Task: estimate the r²SCAN result for a Ga atom (bonded to 4 O; 3.62 Å from the defect) at interstitial H (charge +1; as a hydroxyl; nearest metals Ga at 2.4 Å, Zn at 2.5 Å, Zn at 2.5 Å, Zn at 2.7 Å and Zn at 2.7 Å) in amorphous Ga-Zn oxide (Ga:Zn = 1:2) (remark: not checked against measurements; a learned potential made the glass; includes a lasting rearrangement of the glass; without the cell's charged background, about 0.2 eV higher per unit of positive charge; with the core hole its sign may differ).
Answer: initial-state chemical shift of the Ga 1s binding energy from its mean in the defect-free film 0.59 eV and change in the atom's initial-state Ga 1s binding energy on introducing the defect 0.08 eV

Task: estimate the r²SCAN result for a Ga atom (bonded to 5 O; 3.37 Å from the defect) at an O vacancy with one H 4.3 Å away (charge +1; as H on metal; the missing O was bonded to 1 In and 2 Ga; the metals nearest to the vacant site are Ga at 1.9 Å, In at 2.0 Å, Ga at 2.3 Å, In at 2.9 Å and Ga at 3.5 Å) in amorphous In-Ga oxide (In:Ga = 1:2) (remark: not checked against measurements; a learned potential made the glass; without the cell's charged background, about 0.2 eV higher per unit of positive charge; with the core hole its sign may differ).
Answer: initial-state chemical shift of the Ga 1s binding energy from its mean in the defect-free film -0.02 eV and change in the atom's initial-state Ga 1s binding energy on introducing the defect -0.38 eV

Task: estimate the r²SCAN result for a Ga atom (bonded to 4 O; 3.67 Å from the defect) at interstitial H (charge +1; as a hydroxyl; nearest metals Zn at 2.2 Å, Ga at 2.3 Å, Zn at 2.4 Å, Zn at 2.6 Å and Ga at 2.6 Å) in a-GaZnO (Ga:Zn = 1:1) (remark: not checked against measurements; a learned potential made the glass; without the cell's charged background, about 0.2 eV higher per unit of positive charge; with the core hole its sign may differ).
Answer: initial-state chemical shift of the Ga 1s binding energy from its mean in the defect-free film 0.38 eV and change in the atom's initial-state Ga 1s binding energy on introducing the defect 0.02 eV

Task: estimate the r²SCAN result for a Ga atom (bonded to 6 O; 2.66 Å from the defect) at interstitial H (charge -1; as a hydroxyl; nearest metals Ga at 2.3 Å, Ga at 2.5 Å, Ga at 2.5 Å, Ga at 2.6 Å and Ga at 2.7 Å) in non-crystalline In–Ga–Zn oxide with [In]:[Ga]:[Zn] = 1:4:1 (remark: not checked against measurements; a learned potential made the glass; it may ionize in a larger cell; metals trap two of the electrons, and in HSE06 such forms are almost never as stable as charge +1; without the cell's charged background, about 0.2 eV higher per unit of positive charge; with the core hole its sign may differ).
Answer: initial-state chemical shift of the Ga 1s binding energy from its mean in the defect-free film 0.13 eV and change in the atom's initial-state Ga 1s binding energy on introducing the defect 0.23 eV

Task: estimate the r²SCAN result for a Ga atom (bonded to 5 O; to 4 O without the defect; 2.40 Å from the defect) at interstitial H (charge +1; as a hydroxyl; nearest metals Ga at 2.4 Å, In at 2.6 Å, Ga at 2.8 Å, Ga at 2.9 Å and In at 3.0 Å) in a-InGaO (In:Ga = 2:1) (remark: not checked against measurements; a learned potential made the glass; without the cell's charged background, about 0.2 eV higher per unit of positive charge; with the core hole its sign may differ).
Answer: initial-state chemical shift of the Ga 1s binding energy from its mean in the defect-free film 0.38 eV and change in the atom's initial-state Ga 1s binding energy on introducing the defect 0.35 eV

Q: What does r²SCAN give for a Ga atom (bonded to 5 O; 3.85 Å from the defect) at an O vacancy with one H 2.4 Å away (charge -1; as H on metal; the missing O was bonded to 1 Ga and 2 Zn; the metals nearest to the vacant site are Zn at 1.5 Å, Ga at 1.6 Å, Zn at 1.6 Å, Zn at 3.5 Å and Ga at 3.6 Å) in low-density amorphous InGaZnO4 (5.24 g/cm³) (remark: not checked against measurements; a learned potential made the glass; metals trap two of the electrons, and in HSE06 such forms are almost never as stable as charge +1; without the cell's charged background, about 0.2 eV higher per unit of positive charge; with the core hole its sign may differ)?
A: The initial-state chemical shift of the Ga 1s binding energy from its mean in the defect-free film is -0.05 eV and the change in the atom's initial-state Ga 1s binding energy on introducing the defect is -0.03 eV.

Q: What does r²SCAN give for a Ga atom (bonded to 4 O; 2.81 Å from the defect) at an O vacancy with one H 2.5 Å away (charge -1; as H on metal; the missing O was bonded to 1 Ga and 2 Zn; the metals nearest to the vacant site are Zn at 1.3 Å, Ga at 1.7 Å, Ga at 2.8 Å, Zn at 2.9 Å and Zn at 3.4 Å) in amorphous In-Ga-Zn oxide (In:Ga:Zn = 1:3:6) (remark: not checked against measurements; a learned potential made the glass; metals trap two of the electrons, and in HSE06 such forms are almost never as stable as charge +1; without the cell's charged background, about 0.2 eV higher per unit of positive charge; with the core hole its sign may differ)?
A: The initial-state chemical shift of the Ga 1s binding energy from its mean in the defect-free film is -0.21 eV and the change in the atom's initial-state Ga 1s binding energy on introducing the defect is 0.13 eV.

Task: estimate the r²SCAN result for a Ga atom (bonded to 4 O; to 5 O without the defect; 3.34 Å from the defect) at interstitial H (charge -1; as a hydroxyl; nearest metals Ga at 2.3 Å, Ga at 2.6 Å, In at 2.7 Å, Ga at 2.8 Å and Ga at 3.1 Å) in a-InGaO (In:Ga = 1:5) (remark: not checked against measurements; a learned potential made the glass; metals trap two of the electrons, and in HSE06 such forms are almost never as stable as charge +1; without the cell's charged background, about 0.2 eV higher per unit of positive charge; with the core hole its sign may differ).
Answer: initial-state chemical shift of the Ga 1s binding energy from its mean in the defect-free film -0.04 eV and change in the atom's initial-state Ga 1s binding energy on introducing the defect -0.22 eV

Task: estimate the r²SCAN result for a Ga atom (bonded to 5 O; 2.67 Å from the defect) at interstitial H (charge -1; as a hydroxyl; nearest metals Ga at 2.4 Å, Ga at 2.6 Å, Ga at 2.6 Å, Ga at 2.7 Å and Ga at 2.8 Å) in a-Ga2O3 (remark: not checked against measurements; a learned potential made the glass; metals trap two of the electrons; includes a lasting rearrangement of the glass; without the cell's charged background, about 0.2 eV higher per unit of positive charge; with the core hole its sign may differ).
Answer: initial-state chemical shift of the Ga 1s binding energy from its mean in the defect-free film 0.01 eV and change in the atom's initial-state Ga 1s binding energy on introducing the defect 0.14 eV

Q: What does r²SCAN give for a Ga atom (neighbours O at 1.83, 1.88 and 1.89 Å; H at 1.64 Å; nearest metal In at 3.08 Å; 1.64 Å from the defect) at an O vacancy holding two H (charge +2; as one H on metal and a hydroxyl; the missing O was bonded to 2 In and 2 Ga; nearest metals Ga at 1.7 Å, In at 2.3 Å, In at 2.4 Å, Ga at 2.6 Å and In at 3.5 Å) in amorphous In-Ga-Zn oxide (In:Ga:Zn = 3:2:1) (remark: not checked against measurements; a learned potential made the glass; without the cell's charged background, about 0.2 eV higher per unit of positive charge; with the core hole its sign may differ)?
A: The initial-state chemical shift of the Ga 1s binding energy from its mean in the defect-free film is 0.49 eV and the change in the atom's initial-state Ga 1s binding energy on introducing the defect is 0.24 eV.

Q: What does r²SCAN give for a Ga atom (bonded to 4 O; 3.44 Å from the defect) at interstitial H (charge -1; as a hydroxyl; nearest metals Ga at 2.4 Å, Ga at 2.5 Å, Ga at 2.6 Å, Ga at 3.1 Å and Ga at 3.2 Å) in a-GaZnO (Ga:Zn = 5:1) (remark: not checked against measurements; a learned potential made the glass; metals trap two of the electrons; includes a lasting rearrangement of the glass; without the cell's charged background, about 0.2 eV higher per unit of positive charge; with the core hole its sign may differ)?
A: The initial-state chemical shift of the Ga 1s binding energy from its mean in the defect-free film is 0.18 eV and the change in the atom's initial-state Ga 1s binding energy on introducing the defect is -0.07 eV.

Task: estimate the r²SCAN result for a Ga atom (bonded to 4 O; 2.97 Å from the defect) at an O vacancy (charge 0; the missing O was bonded to 2 Ga and 1 Zn; nearest metals Ga at 1.6 Å, Ga at 1.9 Å, Zn at 2.6 Å, Ga at 3.0 Å and Ga at 3.1 Å) in non-crystalline In–Ga–Zn oxide with [In]:[Ga]:[Zn] = 1:2:1 (remark: not checked against measurements; a learned potential made the glass; with the core hole its sign may differ).
Answer: initial-state chemical shift of the Ga 1s binding energy from its mean in the defect-free film 0.11 eV and change in the atom's initial-state Ga 1s binding energy on introducing the defect 0.03 eV